Compound	Case	Functional	Remark	Result
α-cristobalite SiO2(101) slab with single (Q3) silanols at a coverage of 4.9 nm⁻²	C atom (in C12H29O4Zr; bonded to H, O and 2 C; C-O 1.46 Å, C-C 1.51 Å) of reacted Zr(OiPr)4 (turned into C12H29O4Zr (with H from the slab, on O)), coverage 0.61 per nm²	r2SCAN ΔSCF on r2SCAN+rVV10 geometries	not checked against measurements; other products may be lower	core-level C 1s binding-energy shift (relative to C bonded to H, O and 2 C in gaseous Zr(OiPr)4) 0.27 eV; initial-state part of the C 1s shift (relative to C bonded to H, O and 2 C in gaseous Zr(OiPr)4) 0.82 eV; final-state (screening) part of the C 1s shift (relative to C bonded to H, O and 2 C in gaseous Zr(OiPr)4) -0.55 eV
amorphous HfO2 with 6.7 OH per nm²	C atom (in C5HF6O2; bonded to O and 2 C; one of 2 alike) of reacted hexafluoroacetylacetone (enol) (split into C5HF6O2 (on Hf) and H (on O)), coverage 0.84 per nm²	r2SCAN ΔSCF on r2SCAN+rVV10 geometries	not checked against measurements; one small patch, and a learned potential made the glass; other products may be lower; less sure, as electrons probably drifted into a level that the hole pulls down	core-level C 1s binding-energy shift (relative to C bonded to O and 2 C in gaseous Hhfac, a mean over 2 such atoms) -2.39 eV; final-state (screening) part of the C 1s shift (relative to C bonded to O and 2 C in gaseous Hhfac, a mean over 2 such atoms) -1.35 eV
ZrO2(-111) (monoclinic, hydroxylated, bridging OH at 4.5 nm⁻²)	C atom (bonded to 2 H and 2 C; one of 2 alike) of intact adsorbed butanal, coverage 0.75 per nm²	r2SCAN ΔSCF on r2SCAN+rVV10 geometries	not checked against measurements; a bond of the surface opens	core-level C 1s binding-energy shift (relative to C bonded to 2 H and 2 C in gaseous butanal, a mean over 2 such atoms) -1.33 eV; initial-state part of the C 1s shift (relative to C bonded to 2 H and 2 C in gaseous butanal, a mean over 2 such atoms) -0.19 eV; final-state (screening) part of the C 1s shift (relative to C bonded to 2 H and 2 C in gaseous butanal, a mean over 2 such atoms) -1.14 eV